Compound, Symmetry, Functional, Calculated band gap E_g [eV]
Hf2ZrSe6, C2/m, r²SCAN+rVV10, 0.61